Co2FeS4 (Fd-3m, No. 227)
functional: r2SCAN meta-GGA
volume: 15.4 Å³ per atom

BaMgGaAl2 (Imm2)
functional: r2SCAN meta-GGA
nearest neighbours (Ga–Al): 2.65 Å
nearest neighbours (Mg–Ga): 2.76 Å
nearest neighbours (Ba–Ga): 3.50 Å

Li3CuS2 (Ibam, No. 72)
functional: r2SCAN shifted to the HSE06 gap
refractive index at long wavelengths: 2.11
electronic permittivity: 4.45
refractive index at 589 nm: 2.20
birefringence at long wavelengths: 0.010
birefringence at 589 nm: 0.027
Abbe number: 18

LiCuIn2Te4 (I-4, No. 82)
functional: r2SCAN+rVV10
field gradient's asymmetry (Te): 0.53

C14H20ClIrN2S (P-1, No. 2)
functional: HSE06 hybrid DFT
calculated least direct gap: 3.09 eV
calculated band gap with spin-orbit coupling: 2.95 eV
calculated least direct gap with spin-orbit coupling: 2.98 eV

Bi2PtO4 (P4/ncc, No. 130)
functional: r2SCAN meta-GGA
plasma frequency: 1.57 eV
rms Fermi velocity: 2.97 ×10⁵ m/s
resistivity times mean free path: 63.0 ×10⁻¹⁶ Ω m²
lowest plasma frequency: 1.01 eV
highest plasma frequency: 2.31 eV
resistivity times mean free path along best axis: 30.7 ×10⁻¹⁶ Ω m²

RbH5 (C2/m, No. 12)
functional: r2SCAN meta-GGA
calculated least direct gap: 3.06 eV

Li2TlRhF6 (C2/c)
functional: r2SCAN meta-GGA
field gradient Vzz (Rh): -2.26 ×10²¹ V/m²
field gradient's asymmetry (Rh): 0.08

CuSb2F12 (P-1, No. 2)
functional: HSE06 hybrid DFT
calculated least direct gap: 4.72 eV
calculated band gap with spin-orbit coupling: 4.71 eV

LaPd5Sn2 (Immm, No. 71)
functional: r2SCAN meta-GGA
energy of formation: -0.65 eV per atom

Ti2FePdSb2 (I-42d, No. 122)
functional: r2SCAN meta-GGA
electrons per atom (filled shells, Sb 5s): 1.5
band centre from the valence band top (filled shells, Sb 5s): -10.44 eV
electrons per atom (filled shells, Sb 5p): 3.8
band centre from the valence band top (filled shells, Sb 5p): -3.84 eV

La2Rh4GaSi3 (P-4m2, No. 115)
functional: r2SCAN meta-GGA
interband ε2 (3 eV): 12
interband ε2 (5 eV): 8.1